First-principles data

At the DFT-r2SCAN level, BeSe2Zn in Pmn21, No. 31 shows a mean atomic volume of 20 Å3/atom. At the optB88-vdW level, Hf3S5Se in R3, No. 146 shows an E_f of -1.8 eV/atom.